DFT results

According to r2SCAN+rVV10, CaSb2O6 (calcium metaantimonate) (space group P4_2/mnm, tetragonal) has a mass density of 5.68 g/cm^3, a formation energy ΔE_cp relative to the most competing phases of 96 meV per atom and a cohesive energy of 4.80 eV atom⁻¹. According to HSE06, as a correction to r2SCAN+rVV10, the (010) surface of Cu2ZnSiS4 (space group Pc) has a HSE06 ionization potential of the most stable surface of 6.08 eV and a depth of the HSE06 conduction band minimum below the vacuum level of 2.98 eV.